Computed values

HSE06 on r2SCAN geometries gives an In atom (bonded to 6 O at 2.13 to 2.46 Å) in indium zinc oxide (amorphous, 5 In per 1 Zn) (melt-quench model no. 7, without defects) (remark: such values missed their lab check, which had only other elements; a learned potential made the glass) a ¹¹⁵In quadrupole coupling C_Q (eQV_zz/h) of 197 MHz. r2SCAN gives an In atom (bonded to 6 O at 2.13 to 2.28 Å) in indium gallium oxide (amorphous, 1 In per 1 Ga) (melt-quench model no. 7, without defects) (remark: such values missed their lab check, which had only other elements; a learned potential made the glass) a ¹¹⁵In quadrupole coupling C_Q (eQV_zz/h) of 128 MHz and a quadrupolar asymmetry parameter ηQ of 0.48. HSE06 on r2SCAN geometries gives an In atom (bonded to 5 O; 3.44 Å from the defect) at interstitial H (charge +1; as a hydroxyl; nearest metals Zn at 2.3 Å, Ga at 2.5 Å, In at 2.6 Å, In at 3.4 Å and In at 3.4 Å) in amorphous In-Ga-Zn-O (In:Ga:Zn = 4:1:1) (remark: such values missed their lab check, which had only other elements; a learned potential made the glass; includes a lasting rearrangement of the glass) a ¹¹⁵In quadrupole coupling C_Q (eQV_zz/h) of 261 MHz. r2SCAN predicts that an In atom (bonded to 6 O at 2.08 to 2.35 Å) in amorphous In-Ga-Zn-O (In:Ga:Zn = 10:1:1) (melt-quench model no. 6, without defects) (remark: such values missed their lab check, which had only other elements; a learned potential made the glass; the sign means little, as η is near 1) has a ¹¹⁵In quadrupole coupling C_Q (eQV_zz/h) of -211 MHz and a quadrupolar asymmetry parameter ηQ of 0.92. r2SCAN gives an In atom (bonded to 6 O at 2.09 to 2.57 Å) in amorphous In-Ga-Zn-O (In:Ga:Zn = 3:2:1) (melt-quench model no. 8, without defects) (remark: such values missed their lab check, which had only other elements; a learned potential made the glass) a ¹¹⁵In quadrupole coupling C_Q (eQV_zz/h) of -198 MHz and a quadrupolar asymmetry parameter ηQ of 0.60. r2SCAN gives an In atom (bonded to 5 O; 2.84 Å from the defect) at interstitial H (charge -1; as a hydroxyl; nearest metals In at 2.5 Å, In at 2.7 Å, In at 2.8 Å, In at 2.9 Å and In at 2.9 Å) in non-crystalline In2O3 (remark: such values missed their lab check, which had only other elements; a learned potential made the glass; it may ionize in a larger cell; metals trap two of the electrons, and in HSE06 such forms are almost never as stable as charge +1; includes a lasting rearrangement of the glass) a ¹¹⁵In quadrupole coupling C_Q (eQV_zz/h) of -155 MHz and a quadrupolar asymmetry parameter ηQ of 0.82. LAK on r2SCAN geometries gives an In atom (with a share of the trapped electrons; neighbours O at 2.05, 2.18, 2.50 and 2.50 Å; nearest metal In at 2.72 Å; 1.36 Å from the defect) at an O vacancy holding one H (charge -1; as H on metal; the missing O was bonded to 2 In and 2 Zn; nearest metals In at 1.4 Å, In at 2.3 Å, Zn at 2.4 Å, Zn at 3.1 Å and Zn at 3.1 Å) in amorphous In-Ga-Zn-O (In:Ga:Zn = 2:1:3) (remark: such values missed their lab check, which had only other elements; a learned potential made the glass; it may ionize in a larger cell; metals trap two of the electrons, and in HSE06 such forms are almost never as stable as charge +1) a ¹¹⁵In quadrupole coupling C_Q (eQV_zz/h) of -418 MHz and a quadrupolar asymmetry parameter ηQ of 0.84. r2SCAN gives an In atom (bonded to 5 O at 2.06 to 2.23 Å) in indium gallium oxide (amorphous, 3 In per 1 Ga) (melt-quench model no. 6, without defects) (remark: such values missed their lab check, which had only other elements; a learned potential made the glass) a ¹¹⁵In quadrupole coupling C_Q (eQV_zz/h) of -246 MHz and a quadrupolar asymmetry parameter ηQ of 0.77.